DFT results

crystal; symmetry; theory; lowest zone-center optical phonon frequency (negative if imaginary) [1/cm]
intermetallic Ni5Sn; Cmmm, #65; PBEsol; 138.9